{"compound": "BaNiSn(101) surface", "space_group": "Pnma", "system": "non-spin-polarized", "method": "r2SCAN", "work function Φ [eV]": 1.8}
{"compound": "BiCl3", "space_group": "Cmcm", "method": "r2SCAN+rVV10", "hole effective mass in the heaviest direction [m_e]": 2.59, "energy separation between the highest and second-highest valence bands at the VBM k-point [eV]": 0.06, "minimum energy separation to the next conduction band for states near the CBM [eV]": 0.92, "smallest separation ΔE_min to the next band for near-edge hole states [eV]": 0.00}
{"compound": "GdIr5", "space_group": "P6/mmm", "method": "r2SCAN", "remark": "the magnetic order is undecided", "magnetic moment [μ_B/atom]": 1.1}
{"compound": "SrYAsS(11-20) surface", "space_group": "R3m", "method": "r2SCAN", "surface energy σ [J m⁻²]": 1.0}